DFT results

LAK ΔSCF on r²SCAN geometries run on a-In–Ga–Zn–O with cation ratio In:Ga:Zn = 10:1:1, O atom (neighbours Zn at 2.05 Å (which has 4 O), In at 2.21 Å (5 O), In at 2.22 Å (5 O), In at 2.27 Å (5 O); 1.64 Å from the defect) at an O vacancy (charge +2; the missing O was bonded to 2 In and 1 Zn; nearest metals Zn at 1.9 Å, In at 2.2 Å, In at 2.3 Å, In at 3.2 Å and In at 3.5 Å) (remark: not checked against measurements; a learned potential made the glass; without the cell's charged background, about 0.2 eV higher per unit of positive charge) finished: O 1s core-level shift (CLS) from the mean O binding energy in the pristine film = 0.60 eV